When an O atom (bonded to 2 Ga at 1.80 to 1.82 Å) in amorphous Ga-Zn-O with Ga:Zn = 5:1 (defect-free, quenched sample 8) is calculated with HSE06 on r2SCAN geometries (remark: such values missed their lab check; a learned potential made the glass), the quadrupole coupling C_Q of ¹⁷O is 5.58 MHz.
When an O atom (bonded to 2 In and 1 Ga; 2.53 Å from the defect) at an O vacancy holding one H (charge +1; as H on metal; the missing O was bonded to 2 In and 1 Ga; nearest metals Ga at 1.8 Å, In at 2.1 Å, In at 2.6 Å, In at 3.2 Å and In at 3.7 Å) in amorphous In-Ga-Zn oxide (In:Ga:Zn = 3:1:1) is calculated with HSE06 on r2SCAN geometries (remark: such values missed their lab check; a learned potential made the glass), the quadrupole coupling C_Q of ¹⁷O is 4.57 MHz.
We ran r2SCAN meta-GGA on an O atom (bonded to 1 In, 1 Ga and 1 Zn at 1.79 to 2.06 Å) in amorphous In-Ga-Zn oxide (In:Ga:Zn = 3:2:1) (defect-free, quenched sample 6) (remark: such values missed their lab check; a learned potential made the glass; the sign means little, as η is near 1) and found that its quadrupole coupling C_Q of ¹⁷O is -3.49 MHz and its field-gradient asymmetry η is 0.91.
When an O atom (bonded to 2 Ga and 1 Zn; 3.04 Å from the defect) (the lower in coupling of 2 such) at an O vacancy (charge 0; the missing O was bonded to 1 Ga and 3 Zn; nearest metals Zn at 1.5 Å, Ga at 1.6 Å, Zn at 2.0 Å, Zn at 2.7 Å and Zn at 3.5 Å) in amorphous multicomponent oxide with In, Ga and Zn cations in a mole ratio of 1:3:6 is calculated with r2SCAN meta-GGA (remark: such values missed their lab check; a learned potential made the glass), the quadrupole coupling C_Q of ¹⁷O is 5.45 MHz and the field-gradient asymmetry η is 0.23.
When an O atom (bonded to 4 Zn; 3.17 Å from the defect) at an O vacancy (charge +2; the missing O was bonded to 1 In and 3 Zn; nearest metals Zn at 2.3 Å, In at 2.4 Å, Zn at 2.8 Å, Zn at 2.9 Å and Zn at 3.0 Å) in amorphous In-Zn oxide (In:Zn = 1:2) is calculated with HSE06 on r2SCAN geometries (remark: such values missed their lab check; a learned potential made the glass), the quadrupole coupling C_Q of ¹⁷O is 5.11 MHz.
We ran LAK on r2SCAN geometries on an O atom (bonded to 3 Ga; 2.81 Å from the defect) at an O vacancy holding two H (charge +2; as one H on metal and a hydroxyl; the missing O was bonded to 2 In and 2 Ga; nearest metals Ga at 1.8 Å, Ga at 1.9 Å, In at 2.7 Å, In at 3.2 Å and Ga at 3.5 Å) in amorphous In-Ga-O with In:Ga = 2:1 (remark: such values missed their lab check; a learned potential made the glass; includes a lasting rearrangement of the glass) and found that its quadrupole coupling C_Q of ¹⁷O is 6.66 MHz.
We ran HSE06 on r2SCAN geometries on an O atom (bonded to 4 In at 2.04 to 2.24 Å) in amorphous multicomponent oxide with In, Ga and Zn cations in a mole ratio of 10:1:1 (defect-free, quenched sample 6) (remark: such values missed their lab check; a learned potential made the glass) and found that its quadrupole coupling C_Q of ¹⁷O is -1.52 MHz.
When an O atom (bonded to 1 Ga and 2 Zn; 3.01 Å from the defect) at an O vacancy holding one H (charge -1; as H on metal; the missing O was bonded to 1 Ga and 2 Zn; nearest metals Zn at 1.2 Å, Zn at 1.8 Å, Ga at 1.9 Å, Zn at 3.3 Å and Ga at 3.8 Å) in underdense amorphous InGaZnO₄ of density 5.53 g/cm³ is calculated with r2SCAN meta-GGA (remark: such values missed their lab check; a learned potential made the glass; it may ionize in a larger cell; metals trap two of the electrons, and in HSE06 such forms are almost never as stable as charge +1), the quadrupole coupling C_Q of ¹⁷O is 5.36 MHz and the field-gradient asymmetry η is 0.71.
We ran LAK on r2SCAN geometries on an O atom (of a hydroxyl; neighbours Zn at 1.96 Å (which has 4 O), Zn at 2.00 Å (4 O), Zn at 2.21 Å (5 O); H at 0.976 Å; 0.98 Å from the defect) at interstitial H (charge -1; as a hydroxyl; nearest metals Zn at 2.3 Å, Zn at 2.5 Å, Zn at 2.5 Å, Zn at 2.5 Å and In at 2.8 Å) in amorphous In-Zn oxide (In:Zn = 1:5) (remark: such values missed their lab check; a learned potential made the glass; it may ionize in a larger cell; metals trap two of the electrons, and in HSE06 such forms are almost never as stable as charge +1; includes a lasting rearrangement of the glass) and found that its quadrupole coupling C_Q of ¹⁷O is -5.89 MHz and its field-gradient asymmetry η is 0.62.
We ran r2SCAN meta-GGA on an O atom (bonded to 1 In and 2 Ga at 1.90 to 2.08 Å) in amorphous multicomponent oxide with In, Ga and Zn cations in a mole ratio of 1:4:1 (defect-free, quenched sample 5) (remark: such values missed their lab check; a learned potential made the glass) and found that its quadrupole coupling C_Q of ¹⁷O is 5.53 MHz and its field-gradient asymmetry η is 0.05.
When an O atom (bonded to 3 In; 3.81 Å from the defect) at an O vacancy holding one H (charge +1; as H on metal; the missing O was bonded to 3 In and 1 Zn; nearest metals In at 1.8 Å, In at 2.0 Å, Zn at 2.2 Å, In at 2.4 Å and In at 3.4 Å) in amorphous In-Zn-O with In:Zn = 5:1 is calculated with r2SCAN meta-GGA (remark: such values missed their lab check; a learned potential made the glass; includes a lasting rearrangement of the glass), the quadrupole coupling C_Q of ¹⁷O is 5.38 MHz and the field-gradient asymmetry η is 0.29.
When an O atom (bonded to 1 In, 1 Ga and 2 Zn; 3.45 Å from the defect) at two interstitial H from a split H2 (charge 0; as one H on metal and a hydroxyl; the metals nearest to either H are Zn at 1.7 Å, Zn at 1.8 Å, Zn at 2.2 Å, In at 2.6 Å and In at 2.8 Å) in amorphous multicomponent oxide with In, Ga and Zn cations in a mole ratio of 2:1:3 is calculated with LAK on r2SCAN geometries (remark: such values missed their lab check; a learned potential made the glass), the quadrupole coupling C_Q of ¹⁷O is -1.89 MHz.
We ran r2SCAN meta-GGA on an O atom (bonded to 2 Ga and 1 Zn; 3.34 Å from the defect) at an O vacancy (charge 0; the missing O was bonded to 2 Ga and 1 Zn; nearest metals Zn at 1.5 Å, Ga at 1.6 Å, Ga at 1.8 Å, Ga at 3.1 Å and Ga at 3.3 Å) in amorphous Ga-Zn-O with Ga:Zn = 2:1 (remark: such values missed their lab check; a learned potential made the glass) and found that its quadrupole coupling C_Q of ¹⁷O is 4.67 MHz and its field-gradient asymmetry η is 0.29.
We ran HSE06 on r2SCAN geometries on an O atom (bonded to 1 Ga and 2 Zn; 3.81 Å from the defect) at interstitial H (charge +1; as a hydroxyl; nearest metals Ga at 2.4 Å, Zn at 2.6 Å, Ga at 3.2 Å, Zn at 3.4 Å and Zn at 3.6 Å) in amorphous Ga-Zn-O with Ga:Zn = 1:1 (remark: such values missed their lab check; a learned potential made the glass; includes a lasting rearrangement of the glass) and found that its quadrupole coupling C_Q of ¹⁷O is 5.28 MHz.
When an O atom (bonded to 1 In and 2 Ga; 3.38 Å from the defect) at an O vacancy holding two H (charge +2; as one H on metal and a hydroxyl; the missing O was bonded to 2 In and 2 Ga; nearest metals Ga at 1.9 Å, Ga at 2.4 Å, In at 2.5 Å, In at 3.0 Å and In at 3.4 Å) in amorphous multicomponent oxide with In, Ga and Zn cations in a mole ratio of 2:3:1 is calculated with r2SCAN meta-GGA (remark: such values missed their lab check; a learned potential made the glass), the quadrupole coupling C_Q of ¹⁷O is 5.07 MHz and the field-gradient asymmetry η is 0.13.
We ran HSE06 on r2SCAN geometries on an O atom (bonded to 2 In and 2 Ga; 2.80 Å from the defect) at interstitial H (charge +1; as a hydroxyl; nearest metals Ga at 2.5 Å, In at 2.6 Å, Ga at 2.6 Å, Ga at 2.7 Å and In at 2.8 Å) in amorphous In-Ga-O with In:Ga = 1:5 (remark: such values missed their lab check; a learned potential made the glass) and found that its quadrupole coupling C_Q of ¹⁷O is -2.68 MHz.
When an O atom (bonded to 3 In and 1 Zn; to 3 In and 2 Zn without the defect; 3.38 Å from the defect) at interstitial H (charge -1; as a hydroxyl; nearest metals Zn at 2.5 Å, In at 2.5 Å, In at 2.7 Å, In at 2.8 Å and In at 3.0 Å) in amorphous In-Ga-Zn oxide (In:Ga:Zn = 4:1:1) is calculated with LAK on r2SCAN geometries (remark: such values missed their lab check; a learned potential made the glass; metals trap two of the electrons, and in HSE06 such forms are almost never as stable as charge +1; includes a lasting rearrangement of the glass), the quadrupole coupling C_Q of ¹⁷O is 1.75 MHz.
We ran r2SCAN meta-GGA on an O atom (bonded to 3 In and 1 Zn; 3.34 Å from the defect) at interstitial H (charge -1; as a hydroxyl; nearest metals Zn at 2.4 Å, Zn at 2.5 Å, Zn at 2.6 Å, Zn at 2.8 Å and In at 3.3 Å) in amorphous In-Zn oxide (In:Zn = 1:1) (remark: such values missed their lab check; a learned potential made the glass; it may ionize in a larger cell; metals trap two of the electrons, and in HSE06 such forms are almost never as stable as charge +1) and found that its quadrupole coupling C_Q of ¹⁷O is -1.75 MHz and its field-gradient asymmetry η is 0.61.
When an O atom (bonded to 4 In; 3.90 Å from the defect) at interstitial H (charge +1; as a hydroxyl; nearest metals In at 2.6 Å, In at 2.6 Å, In at 2.6 Å, In at 2.7 Å and In at 2.8 Å) in am-In₂O₃ is calculated with HSE06 on r2SCAN geometries (remark: such values missed their lab check; a learned potential made the glass), the quadrupole coupling C_Q of ¹⁷O is -2.14 MHz.
We ran HSE06 on r2SCAN geometries on an O atom (bonded to 4 In; 3.90 Å from the defect) at an O vacancy (charge 0; the missing O was bonded to 4 In; nearest metals In at 1.5 Å, In at 2.2 Å, In at 2.2 Å, In at 2.5 Å and In at 3.7 Å) in amorphous In-Ga-O with In:Ga = 3:1 (remark: such values missed their lab check; a learned potential made the glass) and found that its quadrupole coupling C_Q of ¹⁷O is 1.93 MHz.
When an O atom (bonded to 1 In, 1 Ga and 2 Zn at 1.88 to 2.23 Å) in amorphous multicomponent oxide with In, Ga and Zn cations in a mole ratio of 5:1:6 (defect-free, quenched sample 5) is calculated with HSE06 on r2SCAN geometries (remark: such values missed their lab check; a learned potential made the glass), the quadrupole coupling C_Q of ¹⁷O is 1.80 MHz.
We ran LAK on r2SCAN geometries on an O atom (bonded to 2 Ga; 3.31 Å from the defect) at an O vacancy holding one H (charge -1; as H on metal; the missing O was bonded to 3 Ga; nearest metals Ga at 1.4 Å, Ga at 1.7 Å, Ga at 2.1 Å, Ga at 3.1 Å and Ga at 3.5 Å) in amorphous Ga2O3 (remark: such values missed their lab check; a learned potential made the glass; metals trap two of the electrons) and found that its quadrupole coupling C_Q of ¹⁷O is -4.48 MHz.
We ran r2SCAN meta-GGA on an O atom (bonded to 2 In and 1 Ga at 1.84 to 2.16 Å) in amorphous In-Ga-O with In:Ga = 1:2 (defect-free, quenched sample 4) (remark: such values missed their lab check; a learned potential made the glass) and found that its quadrupole coupling C_Q of ¹⁷O is 6.12 MHz and its field-gradient asymmetry η is 0.51.
We ran LAK on r2SCAN geometries on an O atom (bonded to 1 In and 2 Ga; 2.66 Å from the defect) at two interstitial H from a split H2 (charge 0; as one H on metal and a hydroxyl; the metals nearest to either H are In at 1.8 Å, Ga at 2.3 Å, In at 2.7 Å, In at 2.7 Å and In at 2.8 Å) in amorphous In-Ga oxide (In:Ga = 1:1) (remark: such values missed their lab check; a learned potential made the glass) and found that its quadrupole coupling C_Q of ¹⁷O is 5.48 MHz.